DFT results

| formula | space group | system | theory | remark | result |
|---|---|---|---|---|---|
| monoclinic hafnium oxide | P2₁/c | Al-vacancy pair (Al_{Hf}–V_{O}), charge +2, spin 1/2, on the O site with 3 Hf at a mean 2.08 Å, about C1 symmetry | r2SCAN on HSE06 geometries | - | N↑ − N↓ summed over all Al atoms -0.01 electrons; N↑ − N↓ summed over all Hf atoms -0.01 electrons; N↑ − N↓ summed over all O atoms 1.02 electrons |
| α-quartz silica | - | Al-H pair (Al_{Si}–Hᵢ), charge -1, spin 1/2, about C1 symmetry | DFT-HSE06 | this charge is never the stable one | N↑ − N↓ summed over all Al atoms 0.00 electrons; N↑ − N↓ summed over all H atoms 0.83 electrons; N↑ − N↓ summed over all O atoms 0.17 electrons; N↑ − N↓ summed over all Si atoms 0.00 electrons |
| α-Al2O3 | R-3c | interstitial C, charge +1, spin 1/2, about C1 symmetry | DFT-HSE06 | this charge is never the stable one | N↑ − N↓ summed over all Al atoms 0.04 electrons; N↑ − N↓ summed over all C atoms 0.72 electrons; N↑ − N↓ summed over all O atoms 0.24 electrons |
| silicon | - | Al-Zn pair (Al_{Si}–Zn_{Si}), charge 0, spin 1/2, about Cs symmetry | r2SCAN on HSE06 geometries | the cell is far too small for this state | N↑ − N↓ summed over all Al atoms 0.01 electrons; N↑ − N↓ summed over all Si atoms 0.92 electrons; N↑ − N↓ summed over all Zn atoms 0.07 electrons |
| wurtzite AlN | P63mc | vacancy of N, charge +2, spin 1/2, about C3v symmetry | DD-PBE0 on HSE06 geometries | - | N↑ − N↓ summed over all Al atoms 0.72 electrons; N↑ − N↓ summed over all N atoms 0.28 electrons |
| 4H-SiC | P63mc | Al on Si's site next to a vacancy of C, 4H polytype, charge -2, spin 1/2, on the hexagonal site of Si and the quasi-cubic site of C, about Cs symmetry | r2SCAN on HSE06 geometries | - | N↑ − N↓ summed over all Al atoms 0.09 electrons; N↑ − N↓ summed over all C atoms 0.29 electrons; N↑ − N↓ summed over all Si atoms 0.61 electrons |
| HZO | Pc | Al dopant on a Zr site (Al_{Zr}), polar orthorhombic phase, Hf and Zr in alternate (001) planes, charge 0, spin 1/2, about C1 symmetry | PBEsol on HSE06 geometries | a lower, rearranged state exists | N↑ − N↓ summed over all Al atoms -0.01 electrons; N↑ − N↓ summed over all Hf atoms -0.01 electrons; N↑ − N↓ summed over all O atoms 1.02 electrons; N↑ − N↓ summed over all Zr atoms -0.01 electrons |